Calculated properties

Q: What does DD-PBE0 on HSE06 geometries give for Al-site Si paired with Al-site Ti in AlN (charge 0, spin 1, about C1 symmetry, nucleus: Al with 4 N at 1.83 to 1.97 Å, 3.14 Å from the atom with the most spin) (remark: the isotropic part lacks core polarization)?
A: The a_iso(²⁷Al) is 7.49 MHz and the ²⁷Al dipolar hyperfine coupling b (A∥ = a_iso + 2b) is 0.66 MHz.